Within the study of adsorption in HSE06 (starting from r2SCAN's structures), the tetragonal Ti5N4 (001) surface (I4/m) is found to have an energy of hydrogen adsorption with the Heyd–Scuseria–Ernzerhof (HSE06) functional of -0.627 eV.
Within the study of adsorption in HSE06 (starting from r2SCAN's structures), the monoclinic Ti6N5 (131) surface (C2/m) is found to have an energy of hydrogen adsorption with the Heyd–Scuseria–Ernzerhof (HSE06) functional of -0.55 eV, an energy of chlorine adsorption with the Heyd–Scuseria–Ernzerhof (HSE06) functional of -2.11 eV and a ΔΔE_ads(H − Cl) from HSE06 hybrid DFT of 1.56 eV.
the monoclinic Sm2W2C3 (31-1) surface (C2/m) was studied in the study of adsorption in HSE06 (starting from r2SCAN's structures), where its energy of hydrogen adsorption with the Heyd–Scuseria–Ernzerhof (HSE06) functional equals -1.16 eV.
The (001) surface of TiWCu (P4/nmm) was studied in the study of adsorption in HSE06 (starting from r2SCAN's structures), where its energy of hydrogen adsorption with the Heyd–Scuseria–Ernzerhof (HSE06) functional equals -0.85 eV, its energy of nitrogen adsorption with the Heyd–Scuseria–Ernzerhof (HSE06) functional equals -3.86 eV and its ΔΔE_ads(H − N) from HSE06 hybrid DFT equals 3.01 eV.